* diamond cubic Si in Fd-3m, interstitial B, net spin 0 μB at charge +1 and 1 μB at charge 0: HISS + one-dimensional multiphonon theory with HSE06 coupling (remark: one charge is never the lowest (negative U); the carrier changes its orbital on the way; such values missed their lab check badly, and real capture can be far faster) direct MPE hole capture cross section at 300 K (initial charge 0) 3.8e-18 cm²
* wurtzite AlN in P63mc, #186, C_N, overall spin moment 1 μB when the defect charge is 0, 0 μB when it is -1: r²SCAN + one-dimensional multiphonon theory with HSE06 coupling (remark: this level is far from its measurements; from an extrapolated curve; other routes probably dominate; near or past the s-wave limit, so it only shows fast capture; such values missed their lab check badly, and real capture can be far faster) direct MPE hole capture cross section at 300 K (initial charge -1) 3.1e-14 cm²